AFQMC on cohesion (with the RPA's size correction) run on chalcopyrite-type CuPN2 finished: E_coh (AFQMC) = 4.49 eV per atom, relative correlation contribution to the cohesive energy = 54 %